- amorphous oxide with a metal composition of In:Ga:Zn = 1:2:1, O atom (neighbours Ga at 1.86 Å (which has 4 O), In at 2.16 Å (6 O), In at 2.17 Å (6 O)), quenched, defect-free, sample ID 3, 1 eV broadening applied, energy calibrant: measured ZnO peak: r2SCAN with half a core hole (remark: such values missed their lab check; a learned potential made the glass) O K-edge onset energy (σ = 0.25 Mb) 532.01 eV, centroid energy of the O K-edge absorption spectrum between 528 and 548 eV 538.77 eV, O K-edge NEXAFS peak position (1st of 2) 534.9 eV, position of the 2nd of 2 oxygen K-edge absorption peaks 539.4 eV
- amorphous In-Ga oxide (In:Ga = 1:1), O atom (neighbours Ga at 1.84 Å (which has 4 O), Ga at 1.88 Å (5 O), In at 2.24 Å (5 O); 3.86 Å from the defect) at an O vacancy (charge +2; the missing O was bonded to 2 In and 1 Ga; nearest metals In at 2.1 Å, In at 2.7 Å, Ga at 3.0 Å, Ga at 3.1 Å and Ga at 3.2 Å), 1 eV broadening, energy scale calibrated to ZnO's measured peak: LAK with a full core hole on r2SCAN geometries (remark: such values missed their lab check; a learned potential made the glass; includes a lasting rearrangement of the glass) O K-edge onset energy (σ = 0.25 Mb) 532.19 eV, centroid energy of the O K-edge absorption spectrum between 528 and 548 eV 538.77 eV, O K-edge NEXAFS peak position (1st of 2) 534.8 eV, position of the 2nd of 2 oxygen K-edge absorption peaks 539.6 eV
- amorphous InGaZnO4 (a-InGaZnO4), O atom (neighbours Zn at 1.91 Å (which has 4 O), Zn at 2.06 Å (5 O), In at 2.15 Å (5 O), In at 2.35 Å (6 O); 1.79 Å from the defect) at an O vacancy (charge +2; the missing O was bonded to 1 In, 1 Ga and 1 Zn; nearest metals In at 2.1 Å, Ga at 2.3 Å, Zn at 2.4 Å, In at 3.0 Å and In at 3.4 Å), 1 eV broadening applied, energy calibrant: measured ZnO peak: r2SCAN with a full core hole (remark: such values missed their lab check; a learned potential made the glass) O K-edge onset energy (σ = 0.25 Mb) 531.54 eV, centroid energy of the O K-edge absorption spectrum between 528 and 548 eV 538.15 eV, O K-edge NEXAFS peak position (1st of 3) 533.8 eV, position of the 2nd of 3 oxygen K-edge absorption peaks 537.4 eV, O K-edge absorption peak energy (3rd of 3 peaks) 541.9 eV
- a-InGaO (In:Ga = 3:1), O atom (neighbours In at 2.09 Å (which has 6 O), In at 2.12 Å (6 O), In at 2.18 Å (6 O), In at 2.31 Å (5 O)), quenched, defect-free, sample ID 1, 1 eV broadening applied, energy calibrant: measured ZnO peak: r2SCAN with a full core hole (remark: such values missed their lab check; a learned potential made the glass) O K-edge onset energy (σ = 0.25 Mb) 531.99 eV, centroid energy of the O K-edge absorption spectrum between 528 and 548 eV 538.35 eV, O K-edge NEXAFS peak position (1st of 2) 533.8 eV, position of the 2nd of 2 oxygen K-edge absorption peaks 538.6 eV
- amorphous In2O3 (a-In2O3), O atom (of a hydroxyl; neighbours In at 2.20 Å (which has 5 O), In at 2.21 Å (5 O), In at 2.62 Å (6 O); H at 0.995 Å; 1.0 Å from the defect) at interstitial H (charge +1; as a hydroxyl; nearest metals In at 2.6 Å, In at 2.7 Å, In at 2.8 Å, In at 2.9 Å and In at 3.1 Å), 1 eV broadening applied, energy calibrant: measured ZnO peak: LAK with a full core hole on r2SCAN geometries (remark: such values missed their lab check; a learned potential made the glass) O K-edge onset energy (σ = 0.25 Mb) 532.86 eV, centroid energy of the O K-edge absorption spectrum between 528 and 548 eV 539.24 eV, O K-edge NEXAFS peak position (1st of 2) 534.8 eV, position of the 2nd of 2 oxygen K-edge absorption peaks 538.6 eV
- a-InZnO (In:Zn = 1:3), O atom (neighbours In at 2.16 Å (which has 6 O), In at 2.16 Å (6 O), In at 2.18 Å (5 O), In at 2.32 Å (6 O)), quenched, defect-free, sample ID 1, 1 eV broadening applied, energy calibrant: measured ZnO peak: r2SCAN with a full core hole (remark: such values missed their lab check; a learned potential made the glass) O K-edge onset energy (σ = 0.25 Mb) 531.59 eV, centroid energy of the O K-edge absorption spectrum between 528 and 548 eV 538.24 eV, O K-edge NEXAFS peak position (1st of 3) 534.2 eV, position of the 2nd of 3 oxygen K-edge absorption peaks 537.5 eV, O K-edge absorption peak energy (3rd of 3 peaks) 545.1 eV
- amorphous oxide with a metal composition of In:Ga:Zn = 5:1:6, O atom (neighbours In at 2.10 Å (which has 4 O), Zn at 2.14 Å (5 O), In at 2.16 Å (5 O), Zn at 2.24 Å (5 O)), quenched, defect-free, sample ID 2, 1 eV broadening applied, energy calibrant: measured ZnO peak: r2SCAN with a full core hole (remark: such values missed their lab check; a learned potential made the glass) O K-edge onset energy (σ = 0.25 Mb) 531.25 eV, centroid energy of the O K-edge absorption spectrum between 528 and 548 eV 537.94 eV, O K-edge NEXAFS peak position (1st of 2) 533.7 eV, position of the 2nd of 2 oxygen K-edge absorption peaks 537.6 eV
- amorphous oxide with a metal composition of In:Ga:Zn = 1:1:2, O atom (neighbours Ga at 1.81 Å (which has 4 O), Zn at 1.93 Å (5 O), Zn at 2.00 Å (4 O)), quenched, defect-free, sample ID 3, 1 eV broadening applied, energy calibrant: measured ZnO peak: LAK with a full core hole on r2SCAN geometries (remark: such values missed their lab check; a learned potential made the glass) O K-edge onset energy (σ = 0.25 Mb) 532.09 eV, centroid energy of the O K-edge absorption spectrum between 528 and 548 eV 538.31 eV, O K-edge NEXAFS peak position (1st of 2) 535.5 eV, position of the 2nd of 2 oxygen K-edge absorption peaks 541.2 eV
- amorphous oxide with a metal composition of In:Ga:Zn = 2:1:1, O atom (neighbours Zn at 1.83 Å (which has 3 O), In at 2.06 Å (5 O), In at 2.17 Å (6 O)), quenched, defect-free, sample ID 1, 1 eV broadening applied, energy calibrant: measured ZnO peak: r2SCAN with half a core hole (remark: such values missed their lab check; a learned potential made the glass) O K-edge onset energy (σ = 0.25 Mb) 531.27 eV, centroid energy of the O K-edge absorption spectrum between 528 and 548 eV 538.79 eV, O K-edge NEXAFS peak position (1st of 3) 533.6 eV, position of the 2nd of 3 oxygen K-edge absorption peaks 538.2 eV, O K-edge absorption peak energy (3rd of 3 peaks) 541.5 eV
- amorphous In-Ga-Zn oxide (In:Ga:Zn = 4:2:3), O atom (neighbours Ga at 1.82 Å (which has 4 O), In at 2.06 Å (5 O), In at 2.15 Å (5 O)), defect-free, quenched sample 4, 1 eV broadening, energy scale calibrated to ZnO's measured peak: r2SCAN with half a core hole (remark: such values missed their lab check; a learned potential made the glass) O K-edge onset energy (σ = 0.25 Mb) 531.71 eV, centroid energy of the O K-edge absorption spectrum between 528 and 548 eV 539.07 eV, O K-edge NEXAFS peak position (1st of 3) 536.0 eV, position of the 2nd of 3 oxygen K-edge absorption peaks 538.0 eV, O K-edge absorption peak energy (3rd of 3 peaks) 542.3 eV
- amorphous oxide with a metal composition of In:Ga:Zn = 1:1:4, O atom (neighbours Zn at 1.95 Å (which has 4 O), Zn at 2.09 Å (4 O), Zn at 2.12 Å (5 O), In at 2.13 Å (5 O)), quenched, defect-free, sample ID 1, 1 eV broadening applied, energy calibrant: measured ZnO peak: LAK with a full core hole on r2SCAN geometries (remark: such values missed their lab check; a learned potential made the glass) O K-edge onset energy (σ = 0.25 Mb) 531.50 eV, centroid energy of the O K-edge absorption spectrum between 528 and 548 eV 538.17 eV, O K-edge NEXAFS peak position (1st of 2) 537.0 eV, position of the 2nd of 2 oxygen K-edge absorption peaks 545.0 eV
- amorphous In-Ga-Zn oxide (In:Ga:Zn = 3:1:1), O atom (neighbours Ga at 1.99 Å (which has 5 O), In at 2.16 Å (5 O), Ga at 2.20 Å (5 O), In at 2.38 Å (6 O)), defect-free, quenched sample 2, 1 eV broadening, energy scale calibrated to ZnO's measured peak: LAK with a full core hole on r2SCAN geometries (remark: such values missed their lab check; a learned potential made the glass) O K-edge onset energy (σ = 0.25 Mb) 531.19 eV, centroid energy of the O K-edge absorption spectrum between 528 and 548 eV 538.31 eV, O K-edge NEXAFS peak position (1st of 3) 533.5 eV, position of the 2nd of 3 oxygen K-edge absorption peaks 539.2 eV, O K-edge absorption peak energy (3rd of 3 peaks) 546.7 eV
- amorphous In-Ga-Zn oxide (In:Ga:Zn = 3:1:2), mean spectrum of 8 random O atoms, defect-free, quenched sample 3, 1 eV broadening, energy scale calibrated to ZnO's measured peak: r2SCAN with a full core hole (remark: such values missed their lab check; a learned potential made the glass) O K-edge onset energy (σ = 0.25 Mb) 531.84 eV, centroid energy of the O K-edge absorption spectrum between 528 and 548 eV 538.47 eV, O K-edge absorption peak energy (single peak) 533.7 eV
- amorphous oxide with a metal composition of In:Ga:Zn = 2:1:2, O atom (neighbours Zn at 1.95 Å (which has 4 O), In at 2.09 Å (6 O), In at 2.20 Å (6 O)), quenched, defect-free, sample ID 3, 1 eV broadening applied, energy calibrant: measured ZnO peak: r2SCAN with half a core hole (remark: such values missed their lab check; a learned potential made the glass) O K-edge onset energy (σ = 0.25 Mb) 531.06 eV, centroid energy of the O K-edge absorption spectrum between 528 and 548 eV 538.39 eV, O K-edge NEXAFS peak position (1st of 4) 533.2 eV, position of the 2nd of 4 oxygen K-edge absorption peaks 535.7 eV, O K-edge absorption peak energy (3rd of 4 peaks) 537.9 eV, energy position of peak 4 of 4 in the O K-edge X-ray absorption near-edge structure 540.5 eV
- amorphous In-Ga-Zn oxide (In:Ga:Zn = 4:1:1), O atom (neighbours In at 2.06 Å (which has 5 O), In at 2.07 Å (6 O), In at 2.13 Å (6 O)), defect-free, quenched sample 1, 1 eV broadening, energy scale calibrated to ZnO's measured peak: LAK with a full core hole on r2SCAN geometries (remark: such values missed their lab check; a learned potential made the glass) O K-edge onset energy (σ = 0.25 Mb) 531.31 eV, centroid energy of the O K-edge absorption spectrum between 528 and 548 eV 538.24 eV, O K-edge NEXAFS peak position (1st of 3) 533.4 eV, position of the 2nd of 3 oxygen K-edge absorption peaks 538.0 eV, O K-edge absorption peak energy (3rd of 3 peaks) 540.7 eV
- amorphous oxide with a metal composition of In:Ga:Zn = 1:3:6, O atom (of a hydroxyl; neighbours Zn at 2.04 Å (which has 5 O), Zn at 2.09 Å (4 O), In at 2.15 Å (6 O); H at 1.028 Å; 1.03 Å from the defect) at interstitial H (charge +1; as a hydroxyl; nearest metals Zn at 2.5 Å, Zn at 2.7 Å, In at 2.7 Å, Zn at 2.7 Å and Ga at 2.8 Å), 1 eV broadening applied, energy calibrant: measured ZnO peak: r2SCAN with half a core hole (remark: such values missed their lab check; a learned potential made the glass; includes a lasting rearrangement of the glass) O K-edge onset energy (σ = 0.25 Mb) 532.99 eV, centroid energy of the O K-edge absorption spectrum between 528 and 548 eV 540.35 eV, O K-edge NEXAFS peak position (1st of 2) 540.1 eV, position of the 2nd of 2 oxygen K-edge absorption peaks 541.8 eV
- amorphous oxide with a metal composition of In:Ga:Zn = 1:3:2, O atom (neighbours Ga at 1.85 Å (which has 4 O), Ga at 1.86 Å (4 O), In at 2.30 Å (6 O); 2.38 Å from the defect) at an O vacancy (charge 0; the missing O was bonded to 1 In and 3 Ga; nearest metals Ga at 1.4 Å, Ga at 1.5 Å, Ga at 2.4 Å, In at 2.4 Å and Ga at 3.2 Å), 1 eV broadening applied, energy calibrant: measured ZnO peak: r2SCAN with half a core hole (remark: such values missed their lab check; a learned potential made the glass) O K-edge onset energy (σ = 0.25 Mb) 532.32 eV, centroid energy of the O K-edge absorption spectrum between 528 and 548 eV 538.56 eV, O K-edge NEXAFS peak position (1st of 3) 535.8 eV, position of the 2nd of 3 oxygen K-edge absorption peaks 537.8 eV, O K-edge absorption peak energy (3rd of 3 peaks) 545.1 eV
- amorphous In-Zn oxide (In:Zn = 1:1), O atom (neighbours Zn at 2.01 Å (which has 4 O), Zn at 2.05 Å (4 O), In at 2.18 Å (6 O), In at 2.19 Å (6 O)), defect-free, quenched sample 1, 1 eV broadening, energy scale calibrated to ZnO's measured peak: r2SCAN with half a core hole (remark: such values missed their lab check; a learned potential made the glass) O K-edge onset energy (σ = 0.25 Mb) 531.49 eV, centroid energy of the O K-edge absorption spectrum between 528 and 548 eV 538.59 eV, O K-edge NEXAFS peak position (1st of 3) 533.1 eV, position of the 2nd of 3 oxygen K-edge absorption peaks 537.4 eV, O K-edge absorption peak energy (3rd of 3 peaks) 540.5 eV
- amorphous Ga2O3, O atom (neighbours Ga at 1.85 Å (which has 4 O), Ga at 1.89 Å (4 O), Ga at 2.05 Å (5 O); 3.57 Å from the defect) at an O vacancy (charge 0; the missing O was bonded to 2 Ga; nearest metals Ga at 1.3 Å, Ga at 1.6 Å, Ga at 3.0 Å, Ga at 3.5 Å and Ga at 3.7 Å), 1 eV broadening, energy scale calibrated to ZnO's measured peak: r2SCAN with a full core hole (remark: such values missed their lab check; a learned potential made the glass; includes a lasting rearrangement of the glass) O K-edge onset energy (σ = 0.25 Mb) 532.64 eV, centroid energy of the O K-edge absorption spectrum between 528 and 548 eV 538.63 eV, O K-edge NEXAFS peak position (1st of 4) 534.5 eV, position of the 2nd of 4 oxygen K-edge absorption peaks 536.7 eV, O K-edge absorption peak energy (3rd of 4 peaks) 538.4 eV, energy position of peak 4 of 4 in the O K-edge X-ray absorption near-edge structure 545.3 eV
- amorphous In-Ga-Zn oxide (In:Ga:Zn = 10:1:1), O atom (neighbours Zn at 1.99 Å (which has 4 O), Zn at 2.07 Å (5 O), In at 2.13 Å (4 O), In at 2.16 Å (4 O); 2.43 Å from the defect) at an O vacancy (charge 0; the missing O was bonded to 4 In; nearest metals In at 2.0 Å, In at 2.0 Å, In at 2.5 Å, In at 3.0 Å and Zn at 3.4 Å), 1 eV broadening, energy scale calibrated to ZnO's measured peak: LAK with a full core hole on r2SCAN geometries (remark: such values missed their lab check; a learned potential made the glass; it may ionize in a larger cell) O K-edge onset energy (σ = 0.25 Mb) 531.27 eV, centroid energy of the O K-edge absorption spectrum between 528 and 548 eV 538.16 eV, O K-edge NEXAFS peak position (1st of 3) 534.1 eV, position of the 2nd of 3 oxygen K-edge absorption peaks 535.9 eV, O K-edge absorption peak energy (3rd of 3 peaks) 542.8 eV
- amorphous oxide with a metal composition of In:Ga:Zn = 5:1:3, O atom (neighbours Zn at 1.98 Å (which has 4 O), Zn at 1.98 Å (4 O), Zn at 2.00 Å (4 O), In at 2.16 Å (6 O)), quenched, defect-free, sample ID 1, 1 eV broadening applied, energy calibrant: measured ZnO peak: r2SCAN with half a core hole (remark: such values missed their lab check; a learned potential made the glass) O K-edge onset energy (σ = 0.25 Mb) 531.62 eV, centroid energy of the O K-edge absorption spectrum between 528 and 548 eV 538.73 eV, O K-edge NEXAFS peak position (1st of 2) 534.5 eV, position of the 2nd of 2 oxygen K-edge absorption peaks 537.9 eV